Bi2 S1 Sb2 Te5 (P2/m, no. 10), +1.5% equibiaxial strain in (001) by HSE06+D3 -> largest Bi–ligand distance in the first coordination shell 3.182 Å, (001) out-of-plane strain -1.726 %
Bi₂Te₃ (dibismuth tritelluride) (Fdd2, no. 43), +1% equibiaxial strain in (100) by GGA-PBEsol -> largest Bi–ligand distance in the first coordination shell 3.318 Å, (100) out-of-plane strain -0.872 %
As3 Bi1 Se6 (P2₁/m, no. 11), -1.5% equibiaxial strain in (001) by HSE -> largest Bi–ligand distance in the first coordination shell 3.773 Å
Bi1 O2 Sb1 Se1 (Cmmm, no. 65) by r²SCAN -> largest Bi–ligand distance in the first coordination shell 2.365 Å
CsBi₄Te₆ (caesium bismuth telluride) (C2/m, no. 12), +1% equibiaxial strain in (100) by HSE -> largest Bi–ligand distance in the first coordination shell 3.568 Å, (100) out-of-plane strain -0.430 %
Bi₂WO₆ (bismuth tungsten oxide) (C2/m, no. 12), -1% equibiaxial strain in (100) by r²SCAN -> largest Bi–ligand distance in the first coordination shell 2.691 Å, (100) out-of-plane strain 1.084 %
Ba2 Bi1 K1 O5 (Immm, no. 71) by HSE -> largest Bi–ligand distance in the first coordination shell 2.136 Å
As2 Bi3 La6 Sb1 (C2/m, no. 12), +2% equibiaxial strain in (010) by r²SCAN -> largest Bi–ligand distance in the first coordination shell 3.397 Å, (010) out-of-plane strain -1.397 %